Relaxed structures from a DFT study of interstitial Cu at the P core of the Lomer edge dislocation in GaP (F-43m)

They can include metastable forms and reference structures, such as a clean host or a free molecule. Learned potentials proposed many of the starting structures, and made any amorphous part.

The defect in the dipole's cell (CuGa280P280, charge -2, net moment 1 μB), relaxed in r2SCAN:
561
Lattice="19.1433 -19.3605 -1.9294 19.1434 19.3605 1.9258 0 0 15.4207" pbc="T T T"
Ga 19.194 -17.295 -0.001
P 17.397 -15.853 0.004
P 21.209 -15.915 0.001
Ga 19.665 -11.774 0
Ga 23.502 -11.803 -0.001
Ga 15.905 -11.695 -0.003
Ga 12.147 -11.534 -0.003
P 25.495 -10.454 -0.001
P 17.816 -10.353 -0.001
P 21.597 -10.389 0
P 10.21 -10.274 0
P 14.076 -10.28 -0.001
Ga 8.3 -6.428 0.001
Ga 12.12 -6.429 0
Ga 15.868 -6.325 0
Ga 19.585 -6.233 -0.001
Ga 23.453 -6.204 -0.001
Ga 27.382 -6.135 -0.002
Ga 31.33 -6.129 -0.002
P 10.21 -5.171 0
P 6.468 -5.035 0.001
P 13.953 -5.036 0
P 17.647 -4.85 -0.001
P 21.452 -4.834 -0.001
P 25.337 -4.764 -0.001
P 29.352 -4.751 -0.001
P 33.373 -4.768 -0.002
Ga 29.955 -1.341 0.001
Ga 9.003 -1.197 0
Ga 11.421 -1.198 0.001
Ga 5.349 -0.792 0.001
Ga 15.075 -0.794 0
Ga 1.511 -0.71 0.001
Ga 18.917 -0.714 -0.001
Ga 22.785 -0.663 0
Ga 26.714 -0.57 -0.001
Cu 32.285 -0.573 0
Ga 35.924 -0.641 -0.002
P 18.812 -18.644 1.926
Ga 21.41 -14.551 1.929
Ga 17.6 -14.508 1.929
P 23.416 -13.199 1.928
P 19.556 -13.137 1.93
P 15.829 -13.02 1.924
Ga 10.21 -8.983 1.927
Ga 14.067 -8.987 1.927
Ga 17.82 -9.013 1.927
Ga 21.602 -8.999 1.927
Ga 25.488 -9.023 1.932
Ga 29.355 -9.019 1.927
P 8.278 -7.718 1.928
P 12.142 -7.719 1.928
P 15.943 -7.64 1.928
P 19.683 -7.602 1.928
P 23.527 -7.615 1.926
P 27.409 -7.569 1.931
Ga 10.211 -3.891 1.928
Ga 6.588 -3.726 1.929
Ga 13.834 -3.728 1.928
Ga 17.445 -3.492 1.927
Ga 21.244 -3.457 1.926
Ga 25.153 -3.355 1.929
Ga 33.558 -3.348 1.92
Ga 29.367 -3.171 1.856
P 8.459 -2.436 1.928
P 11.964 -2.437 1.929
P 4.941 -2.132 1.928
P 15.482 -2.133 1.927
P 19.251 -2.066 1.927
P 23.077 -2.03 1.924
P 35.638 -2.026 1.916
P 27.026 -1.92 1.941
P 31.726 -1.892 1.919
Ga 7.872 1.834 1.929
Ga 12.548 1.833 1.929
Ga 3.907 2.017 1.93
Ga 16.514 2.015 1.928
Ga 20.368 2.063 1.929
Ga 24.145 2.124 1.928
Ga 34.579 2.112 1.897
Ga 30.991 2.484 1.897
Ga 27.678 2.573 1.941
P 10.211 2.989 1.929
P 6.007 3.334 1.929
P 14.414 3.332 1.928
P 18.356 3.444 1.928
P 22.169 3.499 1.929
P 32.934 3.716 1.918
P 25.736 3.772 1.936
P 29.367 4.078 1.922
Ga 8.275 7.425 1.929
Ga 12.146 7.426 1.928
Ga 16.061 7.559 1.928
Ga 19.897 7.588 1.928
Ga 23.649 7.681 1.927
Ga 27.416 7.831 1.925
P 10.21 8.89 1.928
P 14.069 8.907 1.928
P 17.965 8.971 1.928
P 21.74 9.017 1.927
P 25.486 9.084 1.926
Ga 23.695 13.039 1.927
Ga 19.975 13.133 1.927
Ga 16.112 13.157 1.928
P 18.111 14.529 1.928
P 21.916 14.512 1.927
Ga 27.393 -6.107 3.848
Ga 31.32 -6.101 3.843
P 25.341 -4.773 3.848
P 33.368 -4.773 3.844
P 29.35 -4.64 3.821
Ga 35.889 -0.669 3.846
Ga 26.719 -0.582 3.845
Ga 31.982 -0.601 3.835
P 28.22 1.263 3.849
Ga 33.036 5.05 3.838
Ga 29.358 5.332 3.844
Ga 19.181 -17.303 3.855
P 17.382 -15.863 3.858
P 21.197 -15.919 3.855
Ga 19.665 -11.773 3.856
Ga 23.5 -11.805 3.857
Ga 15.904 -11.694 3.852
Ga 12.147 -11.533 3.853
P 25.493 -10.458 3.857
P 17.815 -10.353 3.854
P 21.597 -10.389 3.855
P 10.211 -10.273 3.855
P 14.076 -10.279 3.855
Ga 8.3 -6.428 3.856
Ga 12.12 -6.429 3.856
Ga 15.869 -6.325 3.856
Ga 19.587 -6.232 3.856
Ga 23.45 -6.21 3.855
P 10.21 -5.171 3.856
P 6.467 -5.035 3.856
P 13.954 -5.036 3.856
P 17.649 -4.85 3.855
P 21.457 -4.834 3.853
Ga 9 -1.196 3.856
Ga 11.419 -1.197 3.857
Ga 5.337 -0.793 3.857
Ga 15.08 -0.795 3.856
Ga 1.487 -0.713 3.856
Ga 18.928 -0.716 3.856
Ga 22.806 -0.669 3.854
P 7.438 0.514 3.856
P 12.982 0.514 3.856
P 3.539 0.668 3.857
P 16.879 0.667 3.856
P 20.746 0.715 3.856
P 24.614 0.803 3.863
P 34.086 0.806 3.851
P 30.469 1.247 3.853
Ga 10.21 4.458 3.857
Ga 6.163 4.719 3.857
Ga 14.257 4.718 3.856
Ga 18.152 4.81 3.857
Ga 21.963 4.854 3.857
Ga 25.651 5.085 3.861
P 8.254 5.976 3.857
P 12.166 5.976 3.856
P 16.146 6.161 3.856
P 20.006 6.222 3.856
P 23.716 6.362 3.859
P 27.425 6.548 3.852
P 31.287 6.547 3.851
Ga 14.076 10.339 3.861
Ga 17.96 10.362 3.856
Ga 21.738 10.356 3.855
Ga 25.496 10.377 3.854
P 16.036 11.745 3.856
P 23.619 11.723 3.855
P 12.154 11.793 3.859
P 19.876 11.763 3.856
Ga 18.319 15.909 3.853
Ga 22.119 15.871 3.855
P 20.317 17.297 3.853
P 18.796 -18.649 5.782
Ga 21.406 -14.554 5.783
Ga 17.597 -14.509 5.782
P 23.414 -13.202 5.783
P 19.553 -13.139 5.782
P 15.833 -13.013 5.783
Ga 10.211 -8.984 5.784
Ga 14.067 -8.987 5.783
Ga 17.82 -9.014 5.783
Ga 21.602 -9 5.783
Ga 25.492 -9.019 5.782
Ga 29.354 -9.019 5.78
P 8.279 -7.718 5.784
P 12.142 -7.719 5.783
P 15.944 -7.64 5.783
P 19.684 -7.603 5.783
P 23.528 -7.615 5.782
P 27.417 -7.557 5.777
Ga 10.21 -3.89 5.783
Ga 6.581 -3.724 5.784
Ga 13.838 -3.726 5.783
Ga 17.461 -3.491 5.782
Ga 21.282 -3.457 5.78
Ga 25.225 -3.377 5.776
Ga 33.48 -3.38 5.774
Ga 29.364 -3.233 5.762
P 8.455 -2.436 5.783
P 11.965 -2.437 5.784
P 4.926 -2.134 5.783
P 15.492 -2.134 5.782
P 19.276 -2.069 5.782
P 23.135 -2.035 5.78
P 35.566 -2.035 5.777
P 27.143 -1.928 5.775
P 31.563 -1.932 5.779
Ga 7.867 1.832 5.784
Ga 12.55 1.832 5.784
Ga 3.897 2.013 5.785
Ga 16.518 2.013 5.784
Ga 20.376 2.059 5.784
Ga 24.152 2.123 5.787
Ga 34.55 2.113 5.776
Ga 27.701 2.548 5.773
Ga 31 2.54 5.768
P 10.21 2.988 5.784
P 6.001 3.332 5.784
P 14.417 3.331 5.784
P 18.362 3.441 5.784
P 22.175 3.499 5.787
P 32.943 3.747 5.779
P 25.757 3.756 5.782
P 29.353 4.096 5.778
Ga 8.275 7.423 5.785
Ga 12.146 7.424 5.784
Ga 16.062 7.557 5.785
Ga 19.897 7.59 5.783
Ga 23.649 7.683 5.786
Ga 27.418 7.831 5.779
P 10.21 8.888 5.784
P 14.069 8.903 5.786
P 17.964 8.971 5.783
P 21.739 9.018 5.784
P 25.488 9.084 5.782
Ga 23.694 13.039 5.783
Ga 19.972 13.134 5.783
Ga 16.112 13.151 5.785
P 18.104 14.529 5.78
P 21.913 14.512 5.782
Ga 19.18 -17.304 7.71
P 17.382 -15.864 7.706
P 21.197 -15.921 7.709
Ga 19.664 -11.774 7.709
Ga 23.501 -11.803 7.709
Ga 15.904 -11.695 7.714
Ga 12.147 -11.533 7.713
P 25.496 -10.454 7.709
P 17.815 -10.354 7.711
P 21.597 -10.391 7.709
P 10.211 -10.273 7.712
P 14.076 -10.279 7.711
Ga 8.299 -6.427 7.711
Ga 12.12 -6.428 7.711
Ga 15.871 -6.324 7.711
Ga 19.591 -6.231 7.71
Ga 23.454 -6.209 7.709
Ga 27.387 -6.122 7.709
Ga 31.323 -6.122 7.709
P 10.21 -5.171 7.711
P 6.465 -5.034 7.711
P 13.955 -5.036 7.711
P 17.653 -4.85 7.71
P 21.464 -4.834 7.709
P 25.353 -4.772 7.709
P 33.354 -4.775 7.709
P 29.352 -4.651 7.709
Ga 8.999 -1.196 7.71
Ga 11.419 -1.197 7.711
Ga 5.33 -0.795 7.711
Ga 15.085 -0.795 7.71
Ga 1.474 -0.717 7.712
Ga 18.94 -0.718 7.71
Ga 22.827 -0.675 7.71
Ga 35.871 -0.678 7.708
Ga 26.778 -0.591 7.709
Ga 31.925 -0.598 7.709
P 7.433 0.512 7.711
P 12.985 0.512 7.71
P 3.529 0.665 7.712
P 16.887 0.664 7.71
P 20.761 0.711 7.71
P 24.645 0.787 7.71
P 34.056 0.786 7.708
P 28.23 1.278 7.709
P 30.472 1.275 7.709
Ga 10.21 4.457 7.711
Ga 6.161 4.717 7.711
Ga 14.257 4.717 7.711
Ga 18.154 4.808 7.711
Ga 21.962 4.858 7.71
Ga 25.662 5.075 7.709
Ga 33.04 5.064 7.709
Ga 29.353 5.337 7.709
P 8.253 5.974 7.712
P 12.166 5.974 7.711
P 16.147 6.158 7.712
P 20.006 6.224 7.71
P 23.724 6.355 7.709
P 27.423 6.553 7.709
P 31.283 6.55 7.709
Ga 14.071 10.344 7.71
Ga 17.96 10.36 7.712
Ga 21.736 10.358 7.71
Ga 25.496 10.376 7.71
P 16.035 11.743 7.712
P 23.619 11.723 7.71
P 12.144 11.806 7.704
P 19.873 11.764 7.711
Ga 18.276 15.906 7.707
Ga 22.098 15.872 7.709
P 20.284 17.293 7.708
P 18.812 -18.644 9.639
Ga 21.409 -14.553 9.635
Ga 17.6 -14.509 9.636
P 23.415 -13.202 9.635
P 19.555 -13.138 9.634
P 15.829 -13.02 9.642
Ga 10.21 -8.983 9.639
Ga 14.067 -8.987 9.639
Ga 17.821 -9.013 9.638
Ga 21.602 -9.001 9.636
Ga 25.492 -9.019 9.636
Ga 29.354 -9.02 9.638
P 8.278 -7.718 9.638
P 12.142 -7.719 9.638
P 15.944 -7.64 9.638
P 19.685 -7.602 9.637
P 23.528 -7.616 9.636
P 27.417 -7.557 9.641
Ga 10.21 -3.89 9.638
Ga 6.58 -3.724 9.638
Ga 13.838 -3.726 9.638
Ga 17.461 -3.491 9.638
Ga 21.282 -3.457 9.639
Ga 25.225 -3.377 9.641
Ga 33.48 -3.381 9.643
P 8.455 -2.436 9.638
P 11.965 -2.437 9.638
P 4.926 -2.134 9.639
P 15.492 -2.134 9.638
P 19.276 -2.069 9.638
P 23.135 -2.035 9.639
P 35.566 -2.035 9.64
P 27.143 -1.928 9.642
P 31.563 -1.932 9.639
Ga 7.867 1.831 9.638
Ga 12.55 1.831 9.637
Ga 3.897 2.013 9.638
Ga 16.519 2.013 9.636
Ga 20.377 2.058 9.636
Ga 24.152 2.123 9.632
Ga 34.549 2.113 9.641
Ga 27.701 2.548 9.645
Ga 31 2.54 9.65
P 10.21 2.986 9.638
P 6.001 3.331 9.638
P 14.417 3.33 9.637
P 18.363 3.44 9.637
P 22.176 3.499 9.633
P 32.943 3.747 9.638
P 25.758 3.756 9.636
P 29.353 4.096 9.64
Ga 8.275 7.424 9.638
Ga 12.145 7.425 9.638
Ga 16.06 7.558 9.638
Ga 19.897 7.588 9.638
Ga 23.649 7.682 9.634
Ga 27.418 7.83 9.64
P 10.21 8.891 9.638
P 14.066 8.908 9.638
P 17.965 8.969 9.638
P 21.739 9.017 9.636
P 25.488 9.083 9.638
Ga 23.691 13.041 9.637
Ga 19.967 13.136 9.638
Ga 16.109 13.151 9.638
P 18.096 14.53 9.638
P 21.908 14.513 9.637
Ga 29.364 -3.233 9.656
Ga 19.194 -17.295 11.565
P 17.397 -15.854 11.561
P 21.208 -15.915 11.563
Ga 19.665 -11.775 11.564
Ga 23.5 -11.805 11.562
Ga 15.905 -11.696 11.568
Ga 12.147 -11.534 11.568
P 25.493 -10.458 11.561
P 17.816 -10.354 11.565
P 21.597 -10.39 11.563
P 10.21 -10.274 11.566
P 14.076 -10.28 11.566
Ga 8.3 -6.428 11.566
Ga 12.12 -6.428 11.566
Ga 15.869 -6.324 11.565
Ga 19.588 -6.232 11.564
Ga 23.45 -6.211 11.563
Ga 27.392 -6.108 11.57
Ga 31.32 -6.102 11.575
P 10.21 -5.171 11.566
P 6.467 -5.034 11.566
P 13.954 -5.036 11.565
P 17.65 -4.85 11.565
P 21.457 -4.834 11.566
P 25.341 -4.773 11.569
P 33.367 -4.772 11.573
P 29.349 -4.64 11.596
Ga 9 -1.196 11.565
Ga 11.419 -1.197 11.565
Ga 5.337 -0.794 11.566
Ga 15.08 -0.795 11.565
Ga 1.486 -0.713 11.567
Ga 18.928 -0.716 11.564
Ga 22.807 -0.669 11.566
Ga 35.888 -0.67 11.571
Ga 26.72 -0.583 11.573
Ga 31.981 -0.602 11.584
P 7.437 0.514 11.566
P 12.982 0.514 11.565
P 3.539 0.667 11.566
P 16.879 0.666 11.564
P 20.747 0.715 11.564
P 24.615 0.803 11.556
P 34.085 0.806 11.566
P 30.469 1.247 11.565
P 28.22 1.263 11.569
Ga 10.21 4.457 11.564
Ga 6.162 4.717 11.565
Ga 14.257 4.717 11.564
Ga 18.152 4.808 11.563
Ga 21.963 4.853 11.562
Ga 33.036 5.049 11.58
Ga 25.651 5.084 11.557
Ga 29.357 5.332 11.574
P 8.254 5.974 11.565
P 12.166 5.974 11.565
P 16.146 6.158 11.564
P 20.007 6.221 11.564
P 23.716 6.361 11.56
P 27.425 6.548 11.567
P 31.287 6.547 11.566
Ga 14.071 10.344 11.566
Ga 17.96 10.36 11.565
Ga 21.737 10.356 11.564
Ga 25.495 10.377 11.564
P 16.035 11.744 11.565
P 23.618 11.723 11.564
P 12.144 11.806 11.572
P 19.874 11.763 11.564
Ga 18.276 15.906 11.568
Ga 22.098 15.872 11.566
P 20.283 17.293 11.566
P 18.846 -18.638 13.493
Ga 21.412 -14.551 13.492
Ga 17.603 -14.507 13.493
P 23.418 -13.199 13.492
P 19.558 -13.136 13.492
P 15.829 -13.022 13.493
Ga 10.21 -8.983 13.493
Ga 14.067 -8.987 13.493
Ga 17.821 -9.013 13.492
Ga 21.602 -9 13.492
Ga 25.488 -9.024 13.487
Ga 29.355 -9.02 13.491
P 8.278 -7.718 13.493
P 12.142 -7.719 13.493
P 15.944 -7.64 13.493
P 19.683 -7.602 13.492
P 23.527 -7.615 13.492
P 27.409 -7.57 13.486
Ga 10.211 -3.891 13.494
Ga 6.588 -3.726 13.493
Ga 13.834 -3.728 13.493
Ga 17.446 -3.492 13.493
Ga 21.246 -3.457 13.494
Ga 25.156 -3.357 13.489
Ga 33.555 -3.349 13.498
P 8.459 -2.436 13.493
P 11.964 -2.437 13.493
P 4.94 -2.132 13.495
P 15.482 -2.133 13.493
P 19.252 -2.066 13.492
P 23.079 -2.03 13.495
P 35.635 -2.027 13.5
P 27.03 -1.921 13.477
P 31.722 -1.892 13.501
Ga 7.872 1.833 13.493
Ga 12.547 1.833 13.493
Ga 3.906 2.016 13.493
Ga 16.514 2.014 13.492
Ga 20.368 2.062 13.491
Ga 24.144 2.124 13.491
Ga 34.579 2.112 13.52
Ga 30.991 2.484 13.521
Ga 27.678 2.573 13.477
P 10.211 2.989 13.493
P 6.007 3.334 13.493
P 14.414 3.332 13.493
P 18.356 3.443 13.492
P 22.169 3.499 13.491
P 32.934 3.716 13.499
P 25.736 3.771 13.482
P 29.367 4.078 13.496
Ga 8.275 7.423 13.492
Ga 12.146 7.424 13.492
Ga 16.062 7.556 13.491
Ga 19.897 7.587 13.492
Ga 23.649 7.68 13.491
Ga 27.416 7.83 13.493
P 10.21 8.888 13.493
P 14.069 8.903 13.49
P 17.965 8.97 13.492
P 21.74 9.016 13.491
P 25.486 9.083 13.492
Ga 23.693 13.04 13.491
Ga 19.972 13.133 13.492
Ga 16.112 13.151 13.492
P 18.104 14.529 13.495
P 21.912 14.512 13.493
Ga 29.367 -3.173 13.562
P 7.445 0.516 15.421
P 12.979 0.515 15.421
P 3.555 0.67 15.422
P 16.873 0.668 15.42
P 20.733 0.719 15.42
P 24.597 0.8 15.42
P 34.122 0.801 15.419
P 30.417 1.163 15.42
P 28.154 1.33 15.419
Ga 10.211 4.459 15.421
Ga 6.164 4.719 15.421
Ga 14.257 4.718 15.421
Ga 18.151 4.81 15.42
Ga 21.962 4.854 15.42
Ga 33.035 5.046 15.419
Ga 25.654 5.079 15.419
Ga 29.353 5.328 15.42
P 8.255 5.976 15.421
P 12.166 5.976 15.421
P 16.145 6.161 15.421
P 20.005 6.222 15.42
P 23.718 6.358 15.42
P 27.423 6.548 15.42
P 31.284 6.543 15.419
Ga 14.076 10.338 15.416
Ga 17.96 10.362 15.42
Ga 21.738 10.356 15.419
Ga 25.495 10.377 15.419
P 16.037 11.745 15.421
P 23.619 11.723 15.419
P 12.154 11.792 15.417
P 19.876 11.763 15.42
Ga 18.318 15.909 15.422
Ga 22.118 15.871 15.42
P 20.315 17.297 15.421
